First-principles data

compound	symmetry	system	method	remark	result
amorphous phase of In-Ga-Zn-O with 2:1:1 cation stoichiometry	-	O atom (bonded to 2 In and 1 Zn; to 3 In and 1 Zn without the defect; 2.06 Å from the defect) at interstitial H (charge +1; as a hydroxyl; nearest metals Zn at 2.6 Å, In at 2.7 Å, In at 3.0 Å, In at 3.0 Å and In at 3.0 Å)	r2SCAN meta-GGA	such values missed their lab check; a learned potential made the glass; includes a lasting rearrangement of the glass	¹⁷O C_Q 2.58 MHz; EFG asymmetry parameter η 0.76
solid Mo(C5H5)(allyl)(CO)2	-	molecular crystal, P21/c, Z = 8 per primitive cell, hypothetical packing taken from the Cr analogue, ordered model of a disordered structure	rev-vdW-DF2	this method missed its lab check on differences between like compounds; this functional's sublimation energies depend on the pseudopotentials	ΔH_subl at T = 298 K 89.6 kJ mol⁻¹
cubic BN	F-43m	hydrogen in an interstitial position next to magnesium replacing boron (H_i–Mg_B), charge 0, nearly C3v symmetry, local vibrational mode: the only one, mainly a stretch of N-H	r2SCAN meta-GGA	-	deuterium isotopic shift Δν in the harmonic approximation (D substituted for the defect H) -977.2 1/cm; harmonic frequency ratio r = ω(H)/ω(D) for deuterium substitution of the defect's hydrogen 1.370; isotopic shift in harmonic frequency on replacing ¹⁴N with ¹⁵N at a site 0.99 Å from the defect's H -7.1 1/cm
diamond cubic Si	Fd-3m	nitrogen in an interstitial position next to carbon in an interstitial position (N_i–C_i), spin state with total moment 1 μB for defect charge 0 and 0 μB for defect charge -1	DD-r2SCAN	such barriers missed their lab check, and real ones can be far lower	classical thermal barrier for electron capture from the 1D configuration-coordinate model, starting charge state 0 0.13 eV; Marcus barrier height for electron trapping at the defect with charge 0 0.12 eV; hole capture barrier from Marcus theory (initial charge state -1) 1.64 eV
free-standing 2H-WS2 ML with Sn at one W site and an H atom adsorbed beside it	-	-	HSE06 hybrid DFT	the same atoms are lower as another defect; such sites, shapes and spins missed their lab check	shortest Sn–S interatomic distance at charge +1 2.43 Å; Sn Bader charge, charge state +1 1.51 e; shortest H–S interatomic distance at charge +1 1.35 Å; out-of-plane height of H above the monolayer's outer atomic plane in the +1 charge state 1.16 Å; H Bader charge, charge state +1 0.05 e; total spin magnetization for charge state 0 1 μB
α-Al2O3	R-3c	lanthanum replacing aluminum next to gallium replacing aluminum (LaAl–GaAl), charge -2, atom: O with 2 Al at 1.77 to 1.86 Å and 1 La at 2.10 Å, 2.1 Å from the defect	PBEsol ΔSCF on r2SCAN geometries	such values missed their lab check	O 1s core-electron binding energy shift (ΔCEBE) relative to the pristine lattice -2.39 eV
CH3OH adsorbed on (CH3)3CN-precovered Mo(110) with 2.9 (CH3)3CN per nm²	-	slab area 1.75 × 10⁻¹⁴ cm² per cell	rev-vdW-DF2	this method missed its lab check on clean surfaces; the clean surface's cell may differ in width	change in adsorption energy relative to the clean surface (positive = weaker binding) 0.37 eV
extra germanium atom in amorphous hydrogenated silicon carbide (a-SiC:H) with H content of 42%	-	defect charge 0, energetically preferred site of each cell, arithmetic mean over cells	r2SCAN meta-GGA	the glass is a bond-switching model	total spin moment of the cell 0.0 μB
1L-TiOI2 in the NbOI2-type phase	-	in a form with the cell's two metals shifted opposite ways, on the polar form's lattice	r2SCAN meta-GGA	not checked against measurements	energy relative to the polar phase 4.31 meV per 8-atom cell
amorphous ternary oxide containing indium and zinc in a mole ratio of 1 to 2	-	O atom (bonded to 4 Zn; 3.50 Å from the defect) at an O vacancy with one H 2.4 Å away (charge -1; as H on metal; the missing O was bonded to 2 In and 2 Zn; the metals nearest to the vacant site are In at 1.8 Å, Zn at 2.2 Å, In at 2.4 Å, Zn at 2.4 Å and Zn at 3.5 Å)	r2SCAN meta-GGA	not checked against measurements; a learned potential made the glass; it may ionize in a larger cell; metals trap two of the electrons, and in HSE06 such forms are almost never as stable as charge +1; without the cell's charged background, about 0.2 eV higher per unit of positive charge; with the core hole its sign may differ	initial-state O 1s core-level binding energy shift relative to the O average in the defect-free film 0.04 eV; initial-state O 1s core-level shift (CLS) from the same atom's binding energy in the pristine structure 0.12 eV
hydroxylated m-HfO2(-111) surface (OH coverage: 2.3 nm⁻² terminal, 2.3 nm⁻² bridging)	-	band of the symmetric C-F stretch of CF bonded to C and two F (mixed with the skeletal bend at C bonded to C and two O; C-C stretch of C bonded to C and two O; one mode per cell) at the reacting site after the step OH* + CF3COOH → O2CCF3* + H2O, computational cell 1.3 nm² in area	DFT (PBEsol)	the product may have lower forms	average bond length for the stretching mode 1.345 Å
HfSiO4	I41/amd	Al on Si's site next to F on O's site, charge 0, Cs symmetry, local vibrational mode: the only one, in a phonon gap	HSE06 at r2SCAN's lattice	its lab check passed, but had no case like this; may lie within the host's longitudinal optical band	wave number within the harmonic approximation 584 1/cm
amorphous phase of In-Ga-Zn-O with 2:3:1 cation stoichiometry	-	O atom (bonded to 1 In, 1 Ga and 1 Zn; 2.83 Å from the defect) at interstitial H (charge -1; as H on metal; nearest metals Ga at 1.7 Å, Zn at 1.7 Å, Ga at 2.5 Å, In at 3.5 Å and In at 3.6 Å)	LAK on r2SCAN geometries	such values missed their lab check; a learned potential made the glass; usually not the lowest form at this charge; includes a lasting rearrangement of the glass	¹⁷O C_Q -5.58 MHz
reactant-side complex in the gas-phase protolytic ligand exchange InF3 + (CH3)3CNH2 → In((CH3)3CNH)F2 + HF	-	singlet state	ωB97M-V//ωB97X-D3(BJ)	not checked against measurements	H_rel (298 K, separated reactants as zero) -165.7 kJ mol⁻¹
InGaZnO4	P2/m	Sn on Ga's site next to a vacancy of In, with its cations ordered, on the In site with 6 O neighbours at a mean 2.19 Å, net spin 2 μB at charge 0 and 1 μB at charge -1	HSE06 + one-dimensional multiphonon theory	one charge is never the lowest (negative U); the same atoms are lower as another defect; the carrier changes its orbital on the way; from an extrapolated curve; near or past the s-wave limit, so it only shows fast capture; such values missed their lab check badly, and real capture can be far faster	direct NMP hole capture cross section, 300 K, charge state -1 1.1e-13 cm²; direct NMP hole capture cross section, 150 K, charge state -1 2.6e-13 cm²; direct NMP hole capture cross section, 450 K, charge state -1 6.6e-14 cm²; C_p (300 K, direct multiphonon capture, defect charge q = -1 before capture) 9.3e-07 cm³/s; apparent activation energy E_σ for hole capture at charge -1, from the cross-section near 300 K -0.03 eV
the gas-phase ligand exchange WOCl4 + Ga(CH3)3 → WO(CH3)Cl3 + Ga(CH3)2Cl	-	-	ωB97X-D3(BJ)	-	entropy change at 298 K and 1 bar from the separated reactants to the singlet activated complex of step 2 of 2 -188.5 J/(mol K); zero-point energy contribution to the transition-state enthalpy relative to the separated reactants (singlet pathway, step 2 of 2) 7.1 kJ mol⁻¹
a bilayer of GaSe-type Ga2SSe (S-Ga-Ga-Se from the bottom) on HfS2 midway between AbC AccA and AbC BaaB stacking	-	sites lettered from the bottom, anions in capitals, strained to a common lattice	rev-vdW-DF2	not checked against measurements	out-of-plane potential difference (top minus bottom, in vacuum) 262.9 mV
hydroxylated (001) face of monoclinic-phase ZrO2 bearing 7.5 bridging OH groups per square nanometer	-	surface O atom (bonded to 2 Zr, and to Hf of the adsorbate; 0.3 Å below the adsorbate-free surface's top heavy atom) beside the adsorbed product of the step O-Hf(C5H5)(NMe2)2* + H2O → O-Hf(C5H5)(NMe2)(OH)* + HNMe2 (earlier: HfCp(NMe2)3 binds at O-H and loses NMe2 as HNMe2), θ = 0.93 nm⁻²	r2SCAN ΔSCF on r2SCAN+rVV10 geometries	its lab check passed, but had no case like this; the product may have lower forms	O 1s binding energy (referenced to the vacuum level of the adsorbate-free surface, calibrated to one measured line) 535.00 eV; O 1s chemical shift referenced to the substrate's own O 1s line -0.03 eV; ΔBE_initial(O 1s) vs. substrate peak -0.10 eV; final-state contribution to the O 1s core-level shift relative to the substrate peak 0.07 eV
polar orthorhombic HfO2 (space group Pca2_1) with 6.25% of the cations replaced by Ca and 6.25% by W	-	0 GPa, Hf28Ca2W2O64 quasirandom supercell, single configuration	r2SCAN+rVV10	-	effective CN of O 3.3; mean bond distance of O to its bonded neighbours 2.115 Å
amorphous In-Ga-Zn oxide (In:Ga:Zn = 1:2:1)	-	Ga atom (bonded to 4 O; 3.65 Å from the defect) at an O vacancy (charge 0; the missing O was bonded to 1 In, 1 Ga and 1 Zn; nearest metals Ga at 1.6 Å, Zn at 1.8 Å, In at 2.5 Å, Zn at 3.2 Å and Ga at 3.3 Å)	r2SCAN meta-GGA	such values missed their lab check; a learned potential made the glass	C_Q(⁷¹Ga) -22.4 MHz; EFG asymmetry parameter η 0.68
Co on Si's site near the interface of pseudomorphic Si0.75Ge0.25 on Si(001)	-	2.1 Å into the Si0.75Ge0.25 from interface 1, at a site bonded to 4 Si, Fermi level at the VBM of Si0.75Ge0.25, against hcp Co and Si	HISS	one site in one model; a hybrid's energy for a metal is a doubtful reference; not checked against measurements	formation energy, charge state 0 2.25 eV; formation energy, charge state -1 2.66 eV; formation energy, charge state -2 3.46 eV
W(110) with one threefold-site O atom per two top-layer W atoms (2×1 periodicity)	-	C atom (in C2H5; bonded to 3 H and C) of the adsorbed product of the step ZnEt2 → ZnEt* + Et*, θ = 0.88 nm⁻²	RPBE ΔSCF on r2SCAN+rVV10 geometries	not checked against measurements; the product may have lower forms	ΔBE (C 1s, adsorbate-free surface WF added) vs. C bonded to 3 H and C in DEZn gas -1.26 eV
orthorhombic HfSi2	Cmcm	suspended 1.3 nm diameter [100]-oriented nanowire, 30 atoms/cell, cell formula Hf10Si20, 300 K, I ∥ wire axis	PBEsol on rescaled r2SCAN geometries	not checked against measurements; partly reconstructed from the ideal cut	ballistic conductance 4.26 G₀; ballistic conductance per unit cross-sectional area 0.252 ×10¹⁵ S/m²; per-area ballistic conductance ratio (G/A)/(G/A)_bulk 0.671; σ/σ_bulk in the constant relaxation time approximation with τ = τ_bulk 0.242
trimethylindium (TMI) on pristine ZrN(100)	-	molecular adsorption, coverage 0.73 nm⁻²	r2SCAN+rVV10	at best metastable, as a reacted form is lower in r2SCAN+rVV10	shortest adsorbate–surface C–Zr distance 2.81 Å; shortest adsorbate–surface In–N distance 2.29 Å; largest Δd(In-C) on adsorption 0.069 Å; largest Δd(C-H) on adsorption 0.012 Å
NiSi2	Fm-3m	interstitial H, most stable site, H next to 8 Si and 6 Ni	r2SCAN meta-GGA	-	Bader charge on H -0.45 e; Bader atomic volume of hydrogen 4.7 Å3
H interstitial near where pseudomorphic In0.5Ga0.5P meets the (001) face of GaAs	-	0.4 Å deep on the GaAs side of interface 1, q = +1 bonds to 1 P, q = -1 bonds to 1 Ga	HSE06 hybrid DFT	one site in one model; its depth differs with its charge	spin-only total magnetic moment of the supercell, charge state -1 0.00 μB; shortest bond length of the H atom, to Ga, charge state -1 1.693 Å; IAO charge of the H atom, charge state -1 -0.20 e
reaction Al(dmap)I* → AlI* + dmap* on Al/Cu-terminated η2-CuAl(001) (axes b < c < a)	-	dmap: 1-dimethylamino-2-propoxide	rev-vdW-DF2	this method puts whole depositions too far uphill	reaction energy E_rxn, non-interacting separate adsorbates 0.46 eV
cubic Co	Fm-3m	O atom adsorption on the (111) surface, unreconstructed vicinal (332) surface, close-packed B-type steps (triangular microfacet), terrace width 11.3 Å, one O atom per 7.3 Å of step length	RPBE on rescaled PBEsol geometries	the same calculation in r2SCAN+rVV10 missed its lab check	energy gain on moving from the preferred terrace site to the preferred step site (positive if more stable at the step) 0.27 eV; change in step line energy upon O segregation from the terrace to the step edge -35 meV/Å; log₁₀ of the step/terrace Boltzmann population ratio per site at 25 °C (lowest-energy site of each, dilute limit) 4.5; log₁₀ of the step/terrace Boltzmann population ratio per site at 200 °C (lowest-energy site of each, dilute limit) 2.8; log₁₀ of the step/terrace Boltzmann population ratio per site at 400 °C (lowest-energy site of each, dilute limit) 2.0
defect complex V_O + 2 H near the heterointerface of an amorphous SiO2 film on amorphous InGaZnO4	-	5.6 Å deep in a-SiO2, measured from interface 2	HISS	one site in one model; a metastable level in HSE06; the same calculation in HSE06 missed its lab check	ε(+2/0) − E_VBM, a-InGaZnO4 2.18 eV
silicon-rich amorphous SiN:H network in which H makes up 13% of the atoms (Si52N56H16 cell)	-	reaction Si-H + NH3 → Si-NH2 + H2 of one molecule with one Si-H bond, at one 1.48 Å bond picked as typical, with the attacked Si bonded to H at 1.48, N at 1.75, N at 1.76 and Si at 2.25 Å, and the leaving H to 1 Si, in the product	r2SCAN+rVV10	the glass is a bond-switching model	net atomic charge on the attacked Si (Bader) 2.29 e; Bader charge of the molecule-derived N -1.62 e
3C-CSi	-	tin replacing carbon (SnC), +2 charge state with 2 unpaired e⁻	HSE06 hybrid DFT	rough, as its electronic state depends on the k-points	smallest eigenvalue of the on-site force-constant matrix of Sn 16.5 eV/Å²; on-site IFC of Sn (intermediate axis) 16.5 eV/Å²; on-site spring constant k_max of tin in the direction of greatest stiffness 26.0 eV/Å²
hydroxyl-covered β-Ga2O3(010) surface bearing 5.8 terminal and 5.8 bridging OH groups nm⁻²	-	reaction O-GaEt2* + O3 → O-GaEt(CH2CH2-OOOH)* (oxidant's insertion; following O-H* + GaEt3 → O-GaEt2* + C2H6; the grafted Ga is bonded to one O and one OH of the surface), slab model with a 1.37 nm² lateral cell	ωB97M-V//r2SCAN+rVV10	not checked against measurements	ΔE_rxn from the separated reactants to the product -2.44 eV; energy of the product at the best site found, relative to the separated reactants -3.03 eV